Calculated properties

Within r2SCAN, Se_O in bixbyite indium sesquioxide [No. 206] (net spin 0 μB at charge +6 and 1 μB at charge +5) (remark: it has rearranged away from the named sites; one charge is never the lowest (negative U); an unsure charge correction; one vibration describes it poorly; the host also self-traps holes; from an extrapolated curve; such barriers missed their lab check, and real ones can be far lower) is found to have a non-radiative hole-capture barrier by Marcus theory, starting from charge state +5 of 0.45 eV.
W on Hf's site next to interstitial H in HfZrO4 [Pc] (net spin 2 μB at charge -1 and 1 μB at charge -2, in a metastable form at charge -2) was studied in r2SCAN (remark: the host also self-traps holes; from an extrapolated curve; such barriers missed their lab check, and real ones can be far lower), where its non-radiative hole-capture barrier by Marcus theory, starting from charge state -2 equals 1.87 eV.